Simulation summary

compound & symmetry & functional & result \\
\hline
LiP5 (lithium phosphide) & Amm2 & r²SCAN & formation energy from the elements -0.17 eV/atom \\
PdOsAs2Se2 & P21 & r²SCAN+rVV10 & theoretical electronic band gap 0.24 eV \\